At the GW (G₀W₀@r2SCAN) level, CaSnSb2O8 (Cmmm) shows a computed smallest direct gap of 2.807 eV. At the Hartree-Fock level, Sn₂CdMgPb₂Se₆ (C2, No. 5) (-1% (010) biaxial strain) shows a computed smallest direct gap of 5.112 eV.